Calculations on a cubic calcium hydride fluoride(110) slab [F-43m, cubic] (5.7 Å film) with PET-MAD-S 1.6 (machine-learned potential) yield a surface energy of 0.71 J m⁻².
With LDA, we obtain for a dhcp cobalt(0001) slab (6.0 Å film) (remark: doubtful: it includes the strain energy of another functional's geometry) a surface energy of 2.77 J m⁻². Experiment gives Co (Fm-3m) a mean surface energy of 1.95 J/m² (solid-vapour, near melting point).
With PBEsol, we obtain for a trigonal TiMoN2(10-10) slab [P-3m1, trigonal] (9.8 Å film) a surface energy of 2.21 J m⁻².
With PW91, we obtain for a vacancy-ordered double perovskite rubidium hexabromostannate(111) slab [Fm-3m, cubic] (6.1 Å film) (remark: doubtful: it includes the strain energy of another functional's geometry) a surface energy of 0.10 J m⁻².
Calculations on an orthorhombic CaZrGa2Pb2(010) slab [Amm2, orthorhombic] (6.5 Å film) with PET-MAD-S 1.6 (machine-learned potential) yield a surface energy of 0.93 J m⁻².
With PBE, we obtain for a monoclinic GeSiO4(100) slab [P21, monoclinic] (4.4 Å film) a surface energy of 0.45 J m⁻².
Calculations on a zinc-blende aluminium phosphide(110) slab [F-43m, cubic] (7.7 Å film) with r²SCAN yield a surface energy of 1.03 J m⁻².
With optB88-vdW, we obtain for a triclinic ReSb4(010) slab [P-1, triclinic] (19.4 Å film) (remark: doubtful: it includes the strain energy of another functional's geometry) a surface energy of 0.55 J m⁻².